Computed values

the reaction Al(CH3CH(CH3)O)(CH3)2* → Al(CH3)2* + CH3CH(CH3)O* on γ-TiAl(110); non-spin-polarized r2SCAN+rVV10//rev-vdW-DF2 in VASP (remark: the same calculation in rev-vdW-DF2 missed its lab check; these minima needn't be the lowest); forward barrier from the local minimum just before the transition state 0.850 eV; reverse barrier from the local minimum just after the transition state 0.544 eV
Si, $\mathrm{C_{Si}}$–$\mathrm{Cr_{i}}$, charge 0, spin 2, about Cs symmetry, nucleus: Cr with 1 C at 2.08 Å and 8 Si at 2.39 to 2.95 Å, part of the defect and with the most spin; DD-PBE0 on HSE06 geometries (remark: not checked against measurements); quadrupole coupling eQVzz/h of ⁵³Cr -11.2 MHz
initially bare cubic TaN(100), after replacing 1.3 N per nm² by O, removal of one surface atom as TaO(g), 0.77 nm² cell; rev-vdW-DF2//r2SCAN+rVV10 (remark: not checked against measurements; a rebuilt layer, which a real surface needn't reach; an upper bound; r2SCAN+rVV10's magnetism here may be an artefact; the starting surface has a lower form); removal energy (at the easiest site found, with any ligands taken from the surface) 7.25 eV
amorphous InGaZnO$_4$ with a low mass density of 4.75 g cm⁻³, Zn atom (neighbours O at 1.83 and 2.09 Å; H at 1.63 Å; nearest metal In at 2.76 Å; 1.63 Å from the defect) at an O vacancy holding one H (charge 0; as H on metal; the missing O was bonded to 2 In and 1 Zn; nearest metals Zn at 1.7 Å, In at 2.3 Å, In at 2.4 Å, Ga at 3.2 Å and Ga at 3.7 Å); r2SCAN meta-GGA (remark: a learned potential made the glass; this form is never the stable one in HSE06); net s spin on the atom (in its PAW sphere) 0.000 electrons; net p spin on the atom (in its PAW sphere) 0.022 electrons; net d spin on the atom (in its PAW sphere) 0.011 electrons
cubic BAs (F-43m), Cr on B's site, neutral, 3 unpaired electrons; r2SCAN meta-GGA; distance from Cr to As (the nearest As) 2.30 Å; distance from Cr to As (the 2nd to 4th nearest As) 2.31 Å
an isolated pair of neutral Ga and Ru atoms, lowest electronic state found, head-on collision, by centre-of-mass energy; scalar-relativistic PBE0 (remark: not checked against measurements); distance of closest approach (at 1000 eV) 0.615 Å; distance of closest approach (at 3000 eV) 0.4432 Å
an isolated pair of neutral F and Ne atoms, lowest electronic state found, relative to the separate atoms; scalar-relativistic LDA (remark: not checked against measurements); interaction energy (0.7 Å apart) 71.66 eV; interaction energy (0.8 Å apart) 43.15 eV; interaction energy (0.9 Å apart) 28.15 eV; interaction energy (1 Å apart) 19.99 eV; interaction energy (1.1 Å apart) 13.55 eV; interaction energy (1.2 Å apart) 8.250 eV
Al$_3$B$_2$Ru$_4$ (P4/mmm, no. 123), relaxed using the r2SCAN functional; r2SCAN+SOC + Boltzmann transport with a constant mean free path (remark: the same calculation in r2SCAN missed its lab check; the mean Hall coefficient's sign depends on the scattering that is assumed; so anisotropic that a polycrystal's value can lie far from the mean); ordinary weak-field Hall coefficient at 295 K (negative if electron-like) (field along a) 3.22 ×10⁻¹⁰ m³/C; ordinary weak-field Hall coefficient at 295 K (negative if electron-like) (field along c) -7.86 ×10⁻¹⁰ m³/C; ordinary weak-field Hall coefficient at 295 K (negative if electron-like) (averaged over directions) -0.474 ×10⁻¹⁰ m³/C
product complex of the gas-phase reaction Si(OCH3)3(CH2CH2CH3) + SiF(OH)(OSiH3)2 → Si(OCH3)2(CH2CH2CH3)(OSiF(OSiH3)2) + CH3OH, singlet; second reactant: a molecular model of a silanol beside a fluoride; surface modeled: silica; r2SCAN-D4//ωB97X-D3(BJ) (remark: not checked against measurements); enthalpy at 298 K relative to the separated reactants -74.7 kJ/mol
the gas-phase dissociation Ir(thd)⁺ → Ir + thd⁺ (rearranged), thd: 2,2,6,6-tetramethyl-3,5-heptanedionato; ωB97M-V//ωB97X-D3(BJ) (remark: not checked against measurements; includes a large, rough spin-orbit shift); dissociation energy at 0 K 2.66 eV
amorphous Ga-Zn oxide (Ga:Zn = 5:1), O atom (bonded to 3 Ga at 1.84 to 1.89 Å), defect-free, quenched sample 1; LAK on r2SCAN geometries (remark: such values missed their lab check; a learned potential made the glass); quadrupole coupling C_Q of ¹⁷O 4.83 MHz
Ge(111), with one H on each top Ge atom, reaction Ge-H* + Hf(NMe2)4 → Ge-Hf(NMe2)3* + HNMe2 (ligand exchange on a hydrogen-ended surface), 1.25 nm² cell; transition-state theory on HSE06-D3(BJ)//r2SCAN+rVV10 (remark: not checked against measurements); log10 of the rate constant of crossing the barrier in s⁻¹ (from the adsorbed state, 100 °C) 6.8; log10 of the rate constant of crossing the barrier in s⁻¹ (from the adsorbed state, 200 °C) 7.9; log10 of the rate constant of crossing the barrier in s⁻¹ (from the adsorbed state, 300 °C) 8.6; log10 of the rate constant of crossing the barrier in s⁻¹ (from the adsorbed state, 400 °C) 9.1